r²SCAN run on NiAs-type PtSn (space group P6_3/mmc, #194), +3.6% shear deformation between [11-20] and [1-100] finished: ⟨d_NN⟩ = 2.748 Å, shortest Sn–neighbor distance in the first coordination shell = 2.754 Å, longest Sn–X distance (X = first-shell neighbor) = 2.759 Å